First-principles data

At the DFT (PBEsol) level, randomly distributed substitutional Ru on Hf sites in HfN (hafnium mononitride) in Fm3̄m, no. 225 (defect-to-lattice-site ratio 12.0:100, corresponding to 24% of the hafnium positions) (remark: not fully relaxed) shows a shortest distance from Ru to the nearest Ru of 2.70 Å, a shortest distance from Ru to the nearest Hf of 2.56 Å, a shortest distance from Ru to the nearest N of 1.95 Å, a shortest distance from Hf to the nearest Hf of 2.91 Å, a shortest distance from Hf to the nearest N of 2.03 Å and a shortest distance from N to the nearest N of 2.66 Å.